Formula & Symmetry & Functional & Result \\
\hline
K2CdTl3 & Cm & r²SCAN & unscreened Drude plasma frequency ħω_p 2.40 eV; minimum principal-axis bare plasma energy ħω_p,min 1.85 eV; ħω of the lowest plasmon 8.50 eV; solar absorptance α$_s$ (opaque) 48 %; visible transmittance T$_{vis}$ at a film thickness of 10 nm 25 %; width of the photon-energy range with hyperbolic dispersion 0.00 eV \\
Ca$_3$Pt$_4$Al$_4$ & No. 217 & r²SCAN & unscreened Drude plasma frequency ħω_p 3.74 eV; ħω of the lowest plasmon 11.94 eV; plasmonic quality factor −ε$_1$/ε$_2$ at 633 nm 0.56; solar absorptance α$_s$ (opaque) 35 %; visible transmittance T$_{vis}$ at a film thickness of 10 nm 32 %; average interband dielectric loss factor ε″ over the 800–2500 nm band 42 \\